Calculated properties

At the r2SCAN+rVV10 level, wurtzite Zn0.67Mg0.33O with Sc on 4.17% of the cation sites and compensating vacancies on 2.08% of the cation sites (stress-free, one quasi-random Zn29Mg16Sc2O48 cell, single domain) (remark: this method missed its lab check) shows a piezo coefficient d31 of -10.1 pm/V and a piezo coefficient d15 of -9.5 pm/V. At the DD-PBE0 level, one added water molecule (whole or as two hydroxyls) in amorphous In-Ga-Zn oxide (In:Ga:Zn = 1:3:2) (at a site beside a void where it rests at charge 0 as two hydroxyls, with O bonded to Zn at 1.94 Å, In at 2.14 Å, Zn at 2.39 Å, and O bonded to Zn at 2.04 Å, In at 2.18 Å, In at 2.42 Å) (remark: a learned potential made the glass; not checked against measurements, and a related check on crystals missed; one site in one model) shows a relative energy of the two-OH form (intact molecule taken as zero) of -0.46 eV. At the r2SCAN+rVV10 level, the reaction O-[C4H12NSi]* + HfCp2Cl2 → O-Hf(C5H5)2Cl* + [C4H12NSi]Cl (HfCp2Cl2 = dichlorobis(cyclopentadienyl)hafnium) at a full inhibitor layer of bis(dimethylamino)dimethylsilane (bound by SiMe2(NMe2)2 + H* → SiC4H12N* + C2H7N; 2.1 per nm²), less one molecule per cell, on amorphous SiO2 with 4.1 OH per nm² (1.45 nm² cell) (remark: not checked against measurements; a spectator ligand has slipped on or left its metal; one patch of a glass that a learned potential made; the reference layer relaxed to a lower form; the slab has a lower form) shows an apparent barrier (transition state vs. separated reactants) of 2.20 eV and an activation barrier relative to the adsorbed state of 3.06 eV. According to r2SCAN+rVV10, an O atom (in C5MoO5; bonded to C; 3.4 Å above the adsorbate-free surface's top heavy atom) of reacted Mo(CO)6 (split into C5MoO5 (on Mo and O) and CO (on Mo)) on O(2×1)/Mo(110) with threefold-hollow adsorption at θ_O = 0.5 (surface coverage 0.89 nm⁻²) (remark: other products may be lower) has a d(O–C) of 1.14 Å. At the r2SCAN molecular dynamics level, the recoil ejection of SiCl from the surface of Si(100)-(2×1):Cl with one Cl per dimer Si atom (SiCl with 3 Si-Si bonds to the surface given 9.525 eV of translational energy straight out along the normal, its Si starting 1.94 Å under the highest atom, single run in a 1.18 nm² cell at 0 K) shows a pull-back force on SiCl at 9.72 fs of 3.43 eV/Å, a pull-back force on SiCl at 20.2 fs of 4.71 eV/Å, a pull-back force on SiCl at 33.86 fs of 3.84 eV/Å, a pull-back force on SiCl at 50.64 fs of 1.79 eV/Å, a pull-back force on SiCl at 69.3 fs of 1.45 eV/Å and a pull-back force on SiCl at 91.64 fs of 1.03 eV/Å. According to TASK on r2SCAN+rVV10 geometries, 2H-WSe2 (P63/mmc) with As on 1% of the Se sites (3.2×10²⁰ cm⁻³) (bulk layered crystal, periodic array of neutral dopants, at the undoped r2SCAN+rVV10 lattice, no spin-orbit coupling) (remark: the same calculation in HSE06 missed its lab check) has a calculated ΔEg (undoped host, same hole density, jellium background) of 0.002 eV. According to ωB97X-D3(BJ), gaseous SiH2ClCH2CH3 has a μ_tot of 1.96 D. According to r2SCAN+rVV10//rev-vdW-DF2, an Al₃Zr(001) slab (No. 139) (outer planes as cut: Al2/Al/Zr/Al2 at depths of 0.0/2.2/2.3/4.3 Å, axes: 4.0 × 4.0 × 17.3 Å) (remark: not checked against measurements) has a surface energy σ (at mid-range chemical potentials) of 1.68 J m⁻². According to RPBE + harmonic transition-state theory on rescaled rev-vdW-DF2 geometries and vibrations, hydrogen diffusion from below toward the Pt(111) surface (the most weakly bound atom of an adsorbed layer of 14.8 H atoms/nm² (7 per cell), with the others left on the surface, from its most stable site up to 2.15 Å deep to that on the surface, no tunneling) (remark: not checked against measurements) has a decimal logarithm of the rate constant k in reciprocal seconds at 200 °C of 10.0, a decimal logarithm of the rate constant k in reciprocal seconds at 300 °C of 10.5 and a decimal logarithm of the rate constant k in reciprocal seconds at 400 °C of 10.9. According to HSE06 on r2SCAN+rVV10 geometries, w-GaN:(Mg,O) with Mg substituting 8.33% of cations and O substituting 8.33% of anions (zero external stress, single Ga₄₄Mg₄N₄₄O₄ SQS cell, lowest-lying free (unconstrained) switching path found, 48-f.u. cell) has a calculated band gap (at the transition state) of 3.01 eV. At the RPBE-D3//r2SCAN+rVV10 level, GeCl4 adsorbed on hydroxylated anatase TiO2(001), with 4.7 terminal OH per nm² (coverage 0.78 per nm², intact) (remark: not checked against measurements; the real surface's reconstruction is left out) shows an adsorption energy (negative if bound) of -0.51 eV. According to r2SCAN + spin-orbit coupling, Ti₆Ge₅ (No. 72) (r²SCAN geometry, c < a < b setting) has a mean Fermi velocity vF of 1.85 ×10⁵ m/s. According to r2SCAN, interstitial Ga in amorphous Si₂N₂O (εF = Eg/2, referenced to the VBM) (remark: not checked against measurements; a learned potential made the glass; the guest binds to a flaw of the glass in some cells) has an energetically favoured charge state of 1 e. At the r2SCAN level, a zirconium-on-molybdenum substitution (ZrMo) in C11b MoSi₂ (remark: not checked against measurements) shows a relaxation volume of 8.2 Å^3, a biaxial strain coefficient of the formation energy, (001) plane, tensile strain positive of -115 meV/% and a slope of defect formation energy vs. axial tensile strain, uniaxial stress in the [100] direction of -44 meV/%. According to transition-state theory with Eckart tunneling on PW6B95-D3(BJ)//ωB97X-D3(BJ), the gas-phase reaction MoCl5 + Si(OCH3)(OSiH3)3 → Mo(OSi(OSiH3)3)Cl4 + CH3Cl (second reactant: a molecular model of a methoxy group; surface modeled: silica) (remark: not checked against measurements) has a log10 of the bimolecular rate constant in cm³/(molecule·s) at 100 °C (high-pressure limit) of -36.9, a log10 of the bimolecular rate constant in cm³/(molecule·s) at 200 °C (high-pressure limit) of -32.7, a log10 of the bimolecular rate constant in cm³/(molecule·s) at 300 °C (high-pressure limit) of -29.9 and a log10 of the bimolecular rate constant in cm³/(molecule·s) at 400 °C (high-pressure limit) of -27.9. According to RPBE//r2SCAN+rVV10, MoOF4 adsorbed on clean (0001) facet of Co (0.84 nm² supercell) (remark: not checked against measurements; the adsorbed molecule has a nearly broken bond) has a non-dissociative adsorption energy (negative if bound) of 0.46 eV. At the unimolecular rate theory on r2SCAN-D4//PBE0-D3(BJ) level, gaseous Ru(CO)5 (10 Pa in 100 Pa of N2) (remark: the same calculation in ωB97M-V missed its lab check on main-group rates) shows a log k upper limit (base 10, k in s⁻¹) for total one-step unimolecular decomposition at 100 °C of -1.8, a log k upper limit (base 10, k in s⁻¹) for total one-step unimolecular decomposition at 200 °C of 2.2, a log k upper limit (base 10, k in s⁻¹) for total one-step unimolecular decomposition at 300 °C of 4.2, a log k upper limit (base 10, k in s⁻¹) for total one-step unimolecular decomposition at 400 °C of 5.2 and a lower bound on decomposition temperature T_dec, defined by a total one-step unimolecular rate of 0.01 s⁻¹ of 95 °C. At the optB88-vdW//rev-vdW-DF2 level, CH₃NH_ad → CH₂NH_ad + H_ad on RhSi(011) (MnP-type, Si-terminated, axes b < a < c) (remark: the same calculation in rev-vdW-DF2 missed its lab check) shows an activation barrier relative to the adsorbed reactant of 0.91 eV. According to r2SCAN, bcc W asymmetric Σ75 (3 4̄ 0)/(2 1̄1 10) GB, 52.2° misorientation, with interstitial C (MLFF-screened site, rank 122 out of 135 counting from the most stable, areal solute concentration 0.66 atoms/nm²) (remark: not checked against measurements) has a segregation energy, E_seg = E(segregated) − E(most stable site in bulk W) of -0.36 eV. At the PBE0-D3(BJ) level, the gas-phase reaction B(OMe)3 + H2O → B(OH)(OMe)2 + MeOH (remark: not checked against measurements; the barrier from the reactants' complex may be much higher) shows a HTS − ΣH(separated reactants) at 298 K, one step of 85.0 kJ/mol and a ΔS_act at 298 K, 1 bar (one step, reactants at infinite separation) of -145 J/(mol K). At the HSE06 on r2SCAN geometries level, a Ga atom (bonded to 4 O at 1.84 to 1.89 Å) (the higher in coupling of 2 such) in a-In–Ga–Zn–O with cation ratio In:Ga:Zn = 2:2:1 (quenched structure 4, no defects) (remark: such values missed their lab check; a learned potential made the glass) shows a ⁷¹Ga quadrupole coupling constant (C_Q) of 12.0 MHz. According to r2SCAN-D4/SMD//B3LYP-D4 with 12 explicit outer waters, the ionization equilibrium [Pd(OH)(H₂O)₃]⁺ ⇌ H⁺ + [Pd(OH)₂(H₂O)₂] in aqueous media (remark: the same calculation in ωB97M-V/SMD missed its lab check; the method's mean absolute error on like measurements is 2.6 log units) has a −log Ka at 25 °C of 2.7. According to LAK on r2SCAN geometries, an O atom (bonded to 2 In and 2 Zn; 3.03 Å from the defect) at an O vacancy holding one H (charge -1; as H on metal; the missing O was bonded to 1 In, 1 Ga and 2 Zn; nearest metals Ga at 1.5 Å, In at 1.9 Å, Zn at 2.2 Å, In at 3.0 Å and In at 3.6 Å) in amorphous In-Ga-Zn oxide (In:Ga:Zn = 2:1:2) (remark: such values missed their lab check; a learned potential made the glass; metals trap two of the electrons, and in HSE06 such forms are almost never as stable as charge +1) has a C_Q(¹⁷O) of -2.23 MHz. At the r2SCAN level, Sc replacing Hf at the I2 fault, (0001) plane, in Hf (No. 194) shows a distance between scandium and its closest atom, for Sc on the site nearest the fault plane of 3.161 Å, a dNN(Sc) far from the fault of 3.136 Å and a relaxation volume Ω_rel in the bulk-like region distant from the fault of 1.0 Å^3. According to a mean-field microkinetic model on rev-vdW-DF2 (worse than guessing on published processes), thermal ALD of Rh on Rh(211) from [RhCl(PF3)2]2, then CH3OH (doses: 10 Pa for 2 s then 100 Pa for 10 s, with 5 s purges) (remark: this model missed its lab check; every site acts as a step edge in the model; no growth of Rh; that may be false, as this functional puts deposition too far uphill) has a net Rh loading per cycle at T = 100 °C of 0.00 atoms/nm² and a net Rh loading per cycle at T = 200 °C of 0.00 atoms/nm². At the LAK on r2SCAN geometries level, an O atom (bonded to 2 In, 1 Ga and 1 Zn at 1.89 to 2.24 Å) in amorphous InGaZnO₄ generated with a cooling rate of 270 K/ps (quenched structure 2, no defects) (remark: such values missed their lab check; a learned potential made the glass) shows a C_Q(¹⁷O) of 2.16 MHz. According to r2SCAN+rVV10, a single helium atom on a perfect, unsupported monolayer of hexagonal BN (saddle-point configuration for penetration) has a calculated HOMO–LUMO gap at the Γ point in a periodic sheet of 72 atoms of 5.16 eV. According to r2SCAN ΔSCF on r2SCAN+rVV10 geometries, a surface Hf atom (bonded to 5 O and F, and to Cl of the adsorbate; 3.2 Å below the adsorbate-free surface's top heavy atom) beside reacted MoO2Cl2 (split into ClMoO2 (on Hf and O) and Cl (on Hf)) on HfO₂ (amorphous, 6.7 surface F per nm²) (surface coverage 0.84 nm⁻²) (remark: its lab check passed, but had no case like this; one small patch, and a learned potential made the glass; the surface is metastable, as it has a lower form; other products may be lower; less sure for a transition metal in a compound) has a Hf 4f7/2 CLS relative to the substrate component of 0.26 eV, a Hf 4f7/2 core-level shift excluding final-state screening, relative to the same line of the substrate of 0.23 eV and a core-hole screening contribution to the Hf 4f7/2 BE shift relative to the substrate signal of 0.03 eV. At the HSE06 level, the vacancy-fluorine pair (VGe–FO) in rutile GeO₂ (No. 136) (charge -2, spin 1/2, about Cs symmetry, nucleus: Ge with 6 O at 1.77 to 1.95 Å, 3.36 Å from the atom with the most spin, mean of 2 alike) shows a ⁷³Ge quadrupolar coupling constant of 47.1 MHz, a η of 0.47 and a Voronoi spin population of the atom of -0.001 electrons. At the PBE0-D3(BJ)//ωB97X-D3(BJ) level, the gas-phase dissociative electron attachment e⁻ + SiMeI → SiI + CH3⁻ (remark: not checked against measurements) shows a 0 K thermochemical limit for the reaction of 3.01 eV. At the HSE06 level, magnesium- and hafnium-codoped wurtzite AlN, with 16.7% and 16.7% of cation sites occupied, respectively (no applied stress, one SQS realization with cell contents Al₃₂Mg₈Hf₈N₄₈, uniformly poled (one domain)) (remark: the same calculation in r2SCAN+rVV10 missed its lab check) shows a piezo coefficient d33 of 17.0 pm/V, a piezo coefficient d31 of -6.1 pm/V, a piezo coefficient d15 of -2.8 pm/V and an effective thin-film piezoelectric constant d33,f, clamped in plane, along c of 10.52 pm/V. According to harmonic transition-state theory on RPBE//rev-vdW-DF2, the reaction CH2C(OH)CHCO* → CH2C(O)CHCO* + H* on Ru(0001) has a lg(k_fwd/s⁻¹) at 200 °C of 9.2, a lg(k_fwd/s⁻¹) at 300 °C of 9.8, a lg(k_fwd/s⁻¹) at 400 °C of 10.3, a log10 of the reverse rate constant in s⁻¹ at 300 °C, per site at unit coverages of 4.3 and a log₁₀ of the surface reaction probability per collision from the gas phase at 300 °C of 0.0.